gaseous SbH2(OtBu), name: (tert-butoxo)dihydridoantimony; ωB97M-V//ωB97X-D3(BJ); O 2p character of the vertically ionized orbital: 32 %; Sb 5p character of the vertically ionized orbital: 32 %; H 1s character of the vertically ionized orbital: 15 %; Sb 5s character of the vertically ionized orbital: 10 %; C 2p character of the vertically ionized orbital: 9 %; root-mean-square orbital radius r_rms of the electron removed by vertical ionization: 2.0 Å